Calculations on trigonal ordered In0.5Ga0.5P0.5As0.5 in P3m1 (P = 4 GPa) with PET-OMAD-S (machine-learned potential) yield a mean atomic volume of 22.7 A^3/atom.
Calculations on orthorhombic ordered Cd0.5Zn0.5Te0.5Se0.5 in I2_12_12_1 with MACE-MPA-0 (machine-learned potential) yield a mean atomic volume of 29.7 A^3/atom.